| Crystal | Symmetry | Theory | Result |
|---|---|---|---|
| Ba3B2S6 | C2/c | r2SCAN+rVV10 | B/G ratio 1.85; v_l 4.18 km s⁻¹; transverse wave speed c_T 2.34 km s⁻¹; average sound speed v_avg 2.61 km s⁻¹; Debye temperature 261 K; κ_min 0.56 W/m·K |
| MnSbO | P4/nmm | r²SCAN | mean combined spin moment of each Mn atom and the polarization it induces 4.46 Bohr magnetons |
| PdNiLa2 | Amm2 | r²SCAN | imaginary part of the interband dielectric function at 0.5 eV 35; imaginary part of the interband dielectric function at 0.75 eV 25; imaginary part of the interband dielectric function at 1 eV 17; imaginary part of the interband dielectric function at 1.25 eV 20; imaginary part of the interband dielectric function at 1.5 eV 24; imaginary part of the interband dielectric function at 2 eV 18 |
| Cu2Pd2Mg | C2/m | r²SCAN | modulus of the palladium nuclear quadrupole coupling e²Qq/h 51.6 MHz; highest NQR transition frequency for Pd 14.4 MHz; zz component of the Cu electric-field-gradient tensor in its principal axis system 0.83 ×10²¹ V/m²; η_Q(Cu) 0.94; modulus of the copper nuclear quadrupole coupling e²Qq/h 4.40 MHz; highest NQR transition frequency for Cu 2.50 MHz |